First-principles data

- NiHg₂Tl₂Cl₈ [C2/m, monoclinic]: r2SCAN+U+rVV10 ΔE to next VB (same spin) 0.00 eV
- KRuBr5 [P-1]: r2SCAN+rVV10 ΔE to next VB (same spin) 0.14 eV
- NiBa₃O₄ [R-3, rhombohedral]: r2SCAN+U ΔE to next VB (same spin) 0.00 eV
- La6RhBr10 [P-1]: r2SCAN+rVV10 ΔE to next VB (same spin) 0.09 eV
- RuBaO₄F [P-1, triclinic]: DFT (r2SCAN) ΔE to next VB (same spin) 0.00 eV
- TcLa₇Cl₁₂ [R-3, rhombohedral]: r2SCAN+rVV10 ΔE to next VB (same spin) 0.11 eV
- AuMnBr₄ [P-1, triclinic]: r2SCAN+U+rVV10 ΔE to next VB (same spin) 0.00 eV
- Sn₂Ba₆P [P2₁/c, monoclinic]: DFT (r2SCAN) ΔE to next VB (same spin) 0.00 eV
- TlPdTc2O8 [P-1]: DFT (r2SCAN) ΔE to next VB (same spin) 0.66 eV
- NiHg₂Cs₂Br₈ [C2/m, monoclinic]: r2SCAN+U+rVV10 ΔE to next VB (same spin) 0.30 eV
- Ag₆CaF₁₂ [P-1, triclinic]: DFT (r2SCAN) ΔE to next VB (same spin) 0.01 eV
- MnRbH₂Cl₈ [P-1, triclinic]: r2SCAN+U+rVV10 ΔE to next VB (same spin) 0.06 eV
- FeCo₃MgO₈ [C2/m, monoclinic]: r2SCAN+U ΔE to next VB (same spin) 0.06 eV
- RuRb₄O₅ [C2, monoclinic]: DFT (r2SCAN) ΔE to next VB (same spin) 0.05 eV
- NpRb₄O₆ [R-3c, rhombohedral]: DFT (r2SCAN) ΔE to next VB (same spin) 0.00 eV
- TlIr(PO4)2 [C2/m]: DFT (r2SCAN) ΔE to next VB (same spin) 0.17 eV
- SnNiOS [P-1, triclinic]: DFT (r2SCAN) ΔE to next VB (same spin) 0.29 eV
- Ba₅P₃ [P6₃/mcm, hexagonal]: r2SCAN+rVV10 ΔE to next VB (same spin) 0.00 eV
- TaSe₄Cl₆ [P-1, triclinic]: r2SCAN+rVV10 ΔE to next VB (same spin) 1.26 eV
- BiCa₅P₂ [I4/mcm, tetragonal]: r2SCAN+rVV10 ΔE to next VB (same spin) 0.01 eV
- Ti2TaO6 [P42nm]: r2SCAN+U ΔE to next VB (same spin) 0.00 eV
- SnSb₃P₄O₁₆ [Pm, monoclinic]: DFT (r2SCAN) ΔE to next VB (same spin) 0.27 eV
- CaCuPtO4 [C2/c]: DFT (r2SCAN) ΔE to next VB (same spin) 0.06 eV
- CrMn₃P₆Te₂O₂₄ [P1, triclinic]: r2SCAN+U ΔE to next VB (same spin) 0.27 eV